Simulation summary

Formula	Space group	System	Functional	Density of states within about 0.2 eV of the Fermi level [states/eV per atom]
orthorhombic Rh5Ta3	Cmmm	-2.4% biaxial strain in the (010) plane	mBEEF	0.704
C15 NbCo2	Fd-3m	+3% uniaxial strain along [001]	WC	1.609